compound	symmetry	system	functional	remark	result
hydrogen-terminated InN(0001) surface	-	reaction Ga(CH3)3(g) + H* → Ga(CH3)2* + CH4(g) (exchange with a surface group; the molecule's C atom bonds to the surface group's H atom, and the rest of the molecule stays on the surface) at a surface In atom, H on 3 of every 4 surface atoms, 1.30 nm² slab cell	r2SCAN+rVV10	-	Bader charge of reacting In (TS) 1.15 e; Bader charge of reacting H (TS) -0.15 e; Bader charge of reacting Ga (TS) 1.17 e; Bader charge of reacting C (TS) -0.33 e
Al1 N1	-	lithium substituting for aluminum, M_tot = 3 μ_B at q = +1, M_tot = 2 μ_B at q = 0, metastable state at q = 0	HSE06	the spin is unsure; such values missed their lab check	E_rel (q = +1, from the q = 0 geometry) 0.65 eV; Huang–Rhys factor in charge state +1, starting from the geometry of charge state 0 10; effective vibrational quantum ħΩ at charge +1 along the generalized coordinate Q between charge states +1 and 0 53 meV; E_rel (q = 0, from the q = +1 geometry) 0.71 eV; Huang–Rhys factor in charge state 0, starting from the geometry of charge state +1 10; effective vibrational quantum ħΩ at charge 0 along the generalized coordinate Q between charge states +1 and 0 59 meV
silicon dangling bond back-bonded to three N atoms with an Cl atom added, near the interface of Si3N4 on the polar faces of Al0.25Ga0.75N	-	5.1 Å into amorphous Si3N4 from interface 2 (N face, (000-1), of Al0.25Ga0.75N)	HISS	one site in one model; the site was built around H, so may be tight; a lower structure may be missing; not checked against measurements	binding energy of Cl relative to a free Cl atom (positive if bound), charge state 0 before and after binding 3.75 eV; energy gain upon attaching an isolated chlorine atom with the electron chemical potential at the VBM of Al0.25Ga0.75N 1.55 eV; energy released on binding a free Cl atom with the Fermi level in the middle of the Al0.25Ga0.75N band gap 3.75 eV; E_b vs. free Cl atom (E_F = E_c of Al0.25Ga0.75N, > 0 if bound) 2.91 eV
CH3CH(CH3)OH adsorbed on Mo(110) precovered with 2.3 acac per nm²	-	1.75 nm² cell, acac: acetylacetonate	r2SCAN+rVV10//rev-vdW-DF2	the same calculation in rev-vdW-DF2 missed its lab check on clean surfaces; the layer has a lower arrangement that the search missed; the clean surface's cell may differ in width	ΔE_ads relative to the clean surface (positive = weaker adsorption) 0.35 eV
H2 adsorbed on Al/Co-terminated CoAl(110) precovered with 14.3 Al per nm²	-	0.91 nm² cell	rev-vdW-DF2	an adsorbed state may be short-lived	adsorbate H–H bond length 0.75 angstrom
rhombohedral perovskite LaAlO3	-	complex formed by strontium substituting for lanthanum and a hydrogen interstitial defect, charge 0, atom: O with 1 H at 0.99 Å, 2 Al at 1.96 to 2.06 Å, 3 La at 2.56 to 2.96 Å and 1 Sr at 2.87 Å, 1.0 Å from the defect	PBEsol ΔSCF on r2SCAN geometries	such values missed their lab check	O 1s XPS chemical shift relative to the defect-free host 2.14 eV
extra Ge atom in organosilicate glass (SiCOH) with CH2 as a quarter of its bridges	-	midgap Fermi level	DD-PBE0 on r2SCAN geometries	not checked against measurements; the glass is a bond-switching model; no lower charge was tried	stable charge state q 0.00 e
the gas-phase ligand exchange InF3 + SiCl4 → InClF2 + SiCl3F	-	-	transition-state theory with Eckart tunneling on PBE0-D3(BJ)//ωB97X-D3(BJ)	not checked against measurements; part of the path wasn't followed, so the barrier may be higher; overstated, as the saddle lies below the reactants	base-10 logarithm of the limiting high-pressure rate constant k_∞ in cm³ molecule⁻¹ s⁻¹ at 100 °C -11.6; base-10 logarithm of the limiting high-pressure rate constant k_∞ in cm³ molecule⁻¹ s⁻¹ at 200 °C -12.2; base-10 logarithm of the limiting high-pressure rate constant k_∞ in cm³ molecule⁻¹ s⁻¹ at 300 °C -12.6; base-10 logarithm of the limiting high-pressure rate constant k_∞ in cm³ molecule⁻¹ s⁻¹ at 400 °C -12.8
hydroxyl-covered anatase TiO2(001) with a terminal OH density of 4.7 × 10¹⁴ cm⁻²	-	surface Ti atom (bonded to 5 O, and to O of the adsorbate; 1.5 Å below the adsorbate-free surface's top heavy atom) beside the adsorbed product of the step O-Ti(OMe)3* + H2O → O-Ti(OH)(OMe)2* + MeOH (earlier: Ti(OMe)4 monomer binds at O-H and loses OMe as MeOH), areal coverage of 0.78 per square nanometer	r2SCAN+rVV10	the real surface's full reconstruction is left out; the product may have lower forms	shortest Ti–O bond length 1.90 angstrom; Ti-O bond length (max) 2.03 angstrom; length of the Ti-O bond to the adsorbed species 2.00 angstrom
α-Ga2O3 (R-3c) with Cl on 4.17% of the O sites (2.6×10²¹ cm⁻³)	-	periodic array of neutral dopants, at the undoped r2SCAN lattice, no spin-orbit coupling	TASK on r2SCAN geometries	not checked against measurements	Fermi level relative to the conduction band minimum 1.681 eV
clean GaAs(110)	-	reaction GaCl3(g) → GaCl2* + Cl* (dissociative adsorption; GaCl2 goes to the As atom and Cl to the Ga atom) at two bonded surface atoms (bare Ga and bare As), 1.35 nm² cell	HSE06-D3(BJ)//r2SCAN+rVV10	r2SCAN+rVV10 missed its lab check on barriers	activation energy with respect to the adsorbed reactant 0.79 eV; transition-state energy relative to the separated reactants -1.70 eV; reverse reaction barrier 0.33 eV
amorphous In-Ga oxide (In:Ga = 1:2)	-	O atom (bonded to 3 In; to 4 In without the defect; 3.12 Å from the defect) at interstitial H (charge -1; as a hydroxyl; nearest metals Ga at 2.5 Å, In at 2.7 Å, Ga at 3.1 Å, In at 3.2 Å and Ga at 3.2 Å)	HSE06 on r2SCAN geometries	such values missed their lab check; a learned potential made the glass; the structure isn't a minimum in HSE06; metals trap two of the electrons, and in HSE06 such forms are almost never as stable as charge +1; includes a lasting rearrangement of the glass	C_Q(¹⁷O) 5.53 MHz
SiH3CH3* ⟶ SiH2CH3* + H* on a 3.4 nm⁻² EtCp-precovered, Si-terminated CoSi2(111) surface	-	A = 1.49 nm²	harmonic transition-state theory on rev-vdW-DF2	this method missed its lab check on clean surfaces' barriers; the layer has a lower arrangement that the search missed; the barrier may be too high, as the path starts above the reactants' lowest state	log10 k_fwd (s⁻¹) at 200 °C -3.5; log10 k_fwd (s⁻¹) at 300 °C -1.0; log10 k_fwd (s⁻¹) at 400 °C 0.8; log10 of the reactive sticking coefficient at 300 °C, neglecting site blocking by the layer -13.4
Ga1 N1	-	complex formed by germanium substituting for gallium and a fluorine interstitial defect, charge 0, Cs symmetry, local vibrational mode: the 5th highest of 8 found about its light atoms, mostly of atoms other than the defect's F, in a phonon gap	r²SCAN	further local modes may be missing	squared amplitude of the normalised mass-weighted eigenvector on one N atom at a distance of 2.30 Å from the defect F 0.03
rutile GeO2	-	tungsten substituting for germanium, charge +1, spin 1/2, about D2h symmetry, nucleus: Ge with 6 O at 1.87 to 1.94 Å, 3.47 Å from the atom with the most spin, mean of 4 alike	r2SCAN on HSE06 geometries	the isotropic part lacks core polarization	isotropic ⁷³Ge hyperfine constant -13.5 MHz; ⁷³Ge anisotropic hf coupling A_aniso (A∥ = A_iso + 2A_aniso) -0.42 MHz
amorphous multicomponent oxide with In, Ga and Zn cations in a mole ratio of 1:2:1	-	O atom (bonded to 3 Ga at 1.85 to 2.05 Å), defect-free, melt-quenched sample 8	LAK on r2SCAN geometries	such values missed their lab check; a learned potential made the glass	C_Q(¹⁷O) 5.49 MHz
β-Si3N4(0001) with 6.0 × 10¹⁴ NH2/cm² and 6.0 × 10¹⁴ NH/cm²	-	etch step (*N)GeF3 + HF(g) → *NH + GeF4(g) (HF breaking the last Ge-N back bond; once the site has reacted with 2 HF; Ge in place of the reacting Si atom; the site also has a dative bond to *NH; the site also has a dative bond to *NH2), in-plane cell area of 1.50 nm²	HSE06-D3(BJ)//r2SCAN+rVV10	other bonds change too; the reference surface relaxed to a lower form	theoretical E_g (thin slab with surface states, after the step, any gaseous product desorbed) 4.16 eV; highest occupied eigenvalue of the reacted slab, referenced to the vacuum level, with no gas-phase products present -4.88 eV; E_LUMO of the reacted slab (E_vac = 0, any gas product removed) -0.72 eV
theta-Al2O3	-	complex formed by nitrogen substituting for oxygen and an oxygen vacancy, charge 0, spin 1/2, on the O site with 3 Al at a mean 1.83 Å and the O site with 4 Al at a mean 1.93 Å, about Cs symmetry, nucleus: O with 3 Al at 1.75 to 1.87 Å, 3.41 Å from the atom with the most spin, mean of 2 alike	r2SCAN on HSE06 geometries	this charge is never the stable one	quadrupolar coupling constant χ of oxygen-17 3.85 MHz; site spin magnetisation (Voronoi-cell integration) 0.018 electrons
amorphous multicomponent oxide with In, Ga and Zn cations in a mole ratio of 5:1:6	-	O atom (bonded to 1 In and 3 Zn; 3.32 Å from the defect) at an O vacancy (charge 0; the missing O was bonded to 4 Zn; nearest metals Zn at 1.6 Å, Zn at 1.6 Å, Zn at 1.7 Å, Zn at 2.1 Å and Ga at 3.5 Å)	r²SCAN	such values missed their lab check; a learned potential made the glass	C_Q(¹⁷O) 2.27 MHz; EFG tensor asymmetry 0.23
aqueous reaction Al(OH)2(H2O)-OSi(OH)3 + H3PO4 (Al–O cleavage, Al silicate cluster model)	-	microsolvated by 3 extra waters, 1 mol/L etchant, metal binds the entering ligand first	r2SCAN-D4/SMD//B3LYP-D4	this method missed its lab check; the change with temperature is unreliable; the metal has fewer neighbors than in many solids, so may react far more easily than its film; the metal may hold too few waters; ωB97M-V's barriers on metals are below measured ones; forms with a further bridge, which can be much lower, were left out	log10 of the per-bond transition state theory rate in s⁻¹ at 80 °C in 1 M etchant 6.3; log10 of the per-bond transition state theory rate in s⁻¹ at 160 °C in 1 M etchant 7.5
bare Co(0001) surface	-	reaction WCl5 → WCl4* + Cl* (dissociative adsorption), surface supercell of 0.84 nm²	r2SCAN+rVV10	not checked against measurements; its electronic state is in doubt	reactant adsorption energy (negative if bound) -4.20 eV; energy of reaction, from isolated reactants to product -4.26 eV; reaction energy at the most stable site found, from separated reactants to product -4.67 eV
NO on mono-Cl-terminated Ge(100)-(2×1), both dimer atoms carrying one Cl each	-	coverage 0.78 per nm², reacted: its N on 2 Ge, inserted into a surface bond, and in the surface 1 Ge-Ge bond opened	ωB97M-V//r2SCAN+rVV10	not checked against measurements; other products may be lower	reaction energy for chemisorption from the gas, with reaction at the surface (negative = exothermic) -0.36 eV
monoclinic HfO2	P2_1/c, no. 14	complex formed by fluorine substituting for oxygen and tin substituting for hafnium, charge 0, spin 1/2, on the O site with 3 Hf at a mean 2.08 Å, about C1 symmetry, nucleus: F with 2 Hf at 2.08 to 2.21 Å and 1 Sn at 2.34 Å, part of the defect, 2.34 Å from the atom with the most spin	PBEsol on HSE06 geometries	this charge is never the stable one	site spin magnetisation (Voronoi-cell integration) 0.052 electrons
gaseous LaH(tBu)2⁺	-	doublet, cation of: bis(tert-butyl)hydridolanthanum	ωB97X-D3(BJ)	-	net atomic charge of lanthanum in the Hirshfeld scheme 0.80 e; Hirshfeld charge q of the H atom bonded only to the central La -0.25 e; least positive Hirshfeld charge on one tert-butyl ligand 0.02 e; most positive Hirshfeld charge on one tert-butyl ligand 0.43 e; net Hirshfeld spin population at the La site 0.11; Hirshfeld spin population of the monatomic H ligand on the central La 0.01
gaseous WOCl4(thf)	-	name: tetrachlorooxo(tetrahydrofuran)tungsten	binary-encounter-Bethe (BEB) theory on Hartree-Fock orbitals with an ωB97M-V threshold	not checked against measurements; its ionization threshold is unsure	electron-impact ionisation rate coefficient for Maxwellian electrons at kT = 2 eV 3.1e-16 m³/s; electron-impact ionisation rate coefficient for Maxwellian electrons at kT = 3 eV 3.4e-15 m³/s; electron-impact ionisation rate coefficient for Maxwellian electrons at kT = 5 eV 2.7e-14 m³/s; electron-impact ionisation rate coefficient for Maxwellian electrons at kT = 10 eV 1.7e-13 m³/s
the reaction Ir(EtCp)(chd)(g) + 3/2 O3(g) → Ir(s) + cyclo[C(CHCH3)CHCHCHCH](g) + C6H6(g) + 3/2 O2(g) + 3/2 H2O(g)	-	chd: 1,3-cyclohexadiene	RPBE//rev-vdW-DF2	this method missed its lab check, putting depositions too far uphill	reaction energy (electronic) -5.60 eV; ΔG_rxn (200 °C, each gas at 1 bar) -7.63 eV; ΔG_rxn (300 °C, each gas at 1 bar) -8.04 eV; ΔG_rxn (400 °C, each gas at 1 bar) -8.44 eV
Ni2 Si1	Pnma, no. 62	Os(i) migration, lattice parameters b < a < c	optB86b-vdW on r2SCAN geometries	not checked against measurements	diffusion barrier along [010] 1.88 eV; transition-state solution energy of Os, highest saddle, vs. elemental bulk Os 5.46 eV
Pd	Fm-3m, no. 225	one fluorine atom captured by a single vacancy, equilibrium vacancies, 1 bar HF + 1 bar H2, compound formation excluded	r²SCAN	not checked against measurements; run without spin, though r2SCAN would give the crystal moments	log₁₀ solubility of F (F/host atomic ratio) at 100 °C -37.6; log₁₀ solubility of F (F/host atomic ratio) at 400 °C -21.8; log₁₀ solubility of F (F/host atomic ratio) at 800 °C -14.4
reaction Si(OSiH3)2(OH)-OSiH3 + HF + H3PO4 (aq, Si-O cleavage, SiO2 cluster model)	-	associative route in 1 M pre-associated etchant with 3 extra explicit solvent waters	ωB97M-V/C-PCM//B3LYP-D4	this method missed its lab check	Gibbs energy change from the separated reactants to the first intermediate (adduct) at 25 °C 43.0 kJ/mol
atomic N adsorbed on bare GaP(110)	-	coverage 0.80 per nm²	RPBE-D3//r2SCAN+rVV10	the same calculation in r2SCAN+rVV10 missed its lab check; a bond of the surface opens	electronic adsorption energy ΔE_ads, exothermic negative -3.54 eV; adsorption energy relative to ½ N2 1.52 eV
the reaction Rh(hfac)(CO)2* → Rh(hfac)(CO)* + CO* on Rh(111) precovered with 7.6 H per nm²	-	1.57 nm² cell, hfac: hexafluoroacetylacetonate	rev-vdW-DF2	the barrier may be too high, as the path starts above the reactants' lowest state	Rh-O separation at the saddle point for the dissociating bond 2.54 angstrom; magnitude of the imaginary frequency at the transition state in the rigid-slab approximation 78 cm⁻¹; Q_ads^TS (Bader, net) -0.99 e; ZPE correction to the forward barrier -0.04 eV
Be-doped 3C-SiC (F-43m, 7.6×10²⁰ cm⁻³, 1.56% of Si sites substituted)	-	ordered neutral dopants, r2SCAN lattice parameters of the pristine host, site symmetry 3m, spin-orbit coupling neglected	LAK on r2SCAN geometries	the same calculation in HSE06 missed its lab check; another form is close in energy, and other methods may prefer it; the mass is rough, as the band is strongly mixed	hole optical effective mass 0.816 m₀; unscreened plasma energy ħω_p 1.13 eV